Computed values

MoTaS4, 2D slab, +4.5% equibiaxial in-plane strain | DFT (r2SCAN) | density of states within about 0.2 eV of the Fermi level: 0.348 states/eV per atom